Simulation summary

Hf₂CSi (R3̄m, no. 166) / r2SCAN+rVV10 (remark: doubtful: it includes the strain energy of another functional's geometry) / formation enthalpy: -0.82 eV per atom
YSc₄N₅ (R3̄m, no. 166) / LAK (remark: doubtful: it includes the strain energy of another functional's geometry) / formation enthalpy: -2.01 eV per atom